bixbyite indium oxide, vanadium substituting for In, charge 0, spin 1, on the In site with 6 O at a mean 2.19 Å, about C2 symmetry, nucleus: In with 6 O at 2.12 to 2.25 Å, 3.82 Å from the atom with the most spin, mean of 2 alike; HSE06 (remark: rough, as it's sensitive to the k-mesh; the isotropic part lacks core polarization); indium-115 isotropic HFC constant: 3.18 MHz; axial hyperfine parameter b for indium-115 (with A∥ = a + 2b): 0.35 MHz